DFT results

[PBE+D3] Ag2CuIn intermetallic [I-4m2, no. 119], on the lattice of Ag2CuAl: N(E) within ~0.2 eV of EF = 0.288 states/eV per atom